HfTi (P-6m2), (10-12) surface by r2SCAN+rVV10 → γ<sub>surf</sub> 2.24 J/m²
CsIr2GaSi (I4mm), (001) surface, another cut by DFT-PBE → γ<sub>surf</sub> 0.36 J/m²
Zr<sub>3</sub>Tc<sub>2</sub>Ga<sub>3</sub>B(10-12) slab (P6<sub>3</sub>/mcm) by DFT-r2SCAN → γ<sub>surf</sub> 2.15 J/m²
Ba2PdH (I41/amd), (001) surface by DFT-r2SCAN → γ<sub>surf</sub> 0.37 J/m²
CaThIr (F-43m), (111) surface by r2SCAN+rVV10 → γ<sub>surf</sub> 0.88 J/m²
BaIr<sub>2</sub>(10-12) slab (P6/mmm) by DFT-PBE → γ<sub>surf</sub> 1.00 J/m²
CsZr2Sn2Te2 (I4/mmm), (001) surface by DFT-r2SCAN → γ<sub>surf</sub> 0.25 J/m²
ThAuSi(20-21) slab (P-6m2) by r2SCAN+rVV10 → γ<sub>surf</sub> 1.76 J/m²
thallium trichloride(0 0 1) slab (C2/m) by r2SCAN+rVV10 → γ<sub>surf</sub> 0.09 J/m²
Ti2GaN (P63/mmc), (20-21) surface by DFT-r2SCAN → γ<sub>surf</sub> 2.21 J/m²
ZrSnSe3 (Pnma), (102) surface by r2SCAN+rVV10 → γ<sub>surf</sub> 0.27 J/m²
Pd<sub>2</sub>ZnH<sub>2</sub>(1 0 1) slab (I4/mmm) by DFT-PBE → γ<sub>surf</sub> 0.80 J/m²